DFT results

SrGaB2S3O3 [P1] by TM (remark: doubtful: it includes the strain energy of another functional's geometry) -> energy of mixing from SrGaB2O6 and SrGaB2S6 in the R-3 structure -49.90 meV/atom